Calculated properties

Formula & Symmetry & Case & Functional & Result \\
\hline
luzonite Ga$_{3}$AlAs$_{4}$ & P$\bar{4}$3m & Ni on the Ga site (NiGa), ordered alloy & r²SCAN & Bader charge of the Ni atom in charge state 0 0.38 e; Bader charge of the Ni atom in charge state -1 0.39 e; Bader charge of the Ni atom in charge state -2 0.20 e \\
GaAl$_{3}$P$_{4}$ & P$\bar{4}$3m & Ni interstitial (Ni$_{\mathrm{i}}$), ordered alloy & r²SCAN & Bader charge of the Ni atom in charge state +2 0.36 e; Bader charge of the Ni atom in charge state +1 0.20 e; Bader charge of the Ni atom in charge state 0 -0.05 e \\